DFT results

Within r2SCAN+rVV10, an inhibitor layer of ethanol (bound by EtOH → C2H5O* + ½ H2) on clean W(110) (surface cell area 1.48 nm², 0.7 molecules nm⁻²) is found to have a θ_vdW of 0.12, a maximum pinhole diameter of 10.1 Å and an average layer height above the surface, taken at the molecules' uppermost atoms of 4.6 Å.
Within r2SCAN+rVV10, a full inhibitor layer of 1,2,4-triazole (bound by triazole + OH* → C2H2N3* + H2O) on SiOCH, modeled as methylated amorphous SiO2 with 2.8 Si-CH3 and 1.4 OH per nm² (surface cell area 1.45 nm², 0.7 molecules nm⁻²) (remark: another form might fill its gaps; one patch of a glass that a learned potential made; the slab may have a lower form; this layer may not form) is found to have a θ_vdW of 0.14, a maximum pinhole diameter of 11.1 Å and an average layer height above the surface, taken at the molecules' uppermost atoms of 1.6 Å.
An inhibitor layer of bis(dimethylamino)dimethylsilane (bound by SiMe2(NMe2)2 → SiC6H17N2* + ½ H2) on clean Mo(110) (surface cell area 1.54 nm², 0.7 molecules nm⁻²) was studied in r2SCAN+rVV10, where its θ_vdW equals 0.35, its maximum pinhole diameter equals 7.2 Å and its average layer height above the surface, taken at the molecules' uppermost atoms equals 5.2 Å.
Within r2SCAN+rVV10, an inhibitor layer of hexamethyldisilazane (bound by SiMe3(NHSiMe3) → Si2C6H18N* + ½ H2) on clean Ru(0001) (surface cell area 1.57 nm², 0.6 molecules nm⁻²) is found to have a θ_vdW of 0.33, a maximum pinhole diameter of 7.2 Å and an average layer height above the surface, taken at the molecules' uppermost atoms of 5.8 Å.
Within r2SCAN+rVV10, an inhibitor layer of butanethiol (bound by BuSH + NH2* → C4H9S* + NH3) on aminated m-HfO2(001) with 3.8 bridging NH2/nm² and 3.8 bridging OH/nm² (surface cell area 1.06 nm², 0.9 molecules nm⁻²) (remark: the slab has a lower form) is found to have a θ_vdW of 0.31, a maximum pinhole diameter of 6.7 Å and an average layer height above the surface, taken at the molecules' uppermost atoms of 3.8 Å.
Within r2SCAN+rVV10, an inhibitor layer of trimethoxy(phenyl)silane (bound by SiPh(OMe)3 → SiC9H13O3* + ½ H2) on clean Cu(111) (surface cell area 1.48 nm², 0.7 molecules nm⁻²) (remark: this layer may not form) is found to have a θ_vdW of 0.42, a maximum pinhole diameter of 6.0 Å and an average layer height above the surface, taken at the molecules' uppermost atoms of 6.4 Å.
Within r2SCAN+rVV10, an inhibitor layer of ethanethiol (bound by EtSH + OH* → C2H5S* + H2O) on OH-terminated amorphous Al2O3 (7.2 OH nm⁻²) (surface cell area 1.11 nm², 0.9 molecules nm⁻²) (remark: one patch of a glass that a learned potential made; the slab has a lower form) is found to have a θ_vdW of 0.22, a maximum pinhole diameter of 8.1 Å and an average layer height above the surface, taken at the molecules' uppermost atoms of 2.2 Å.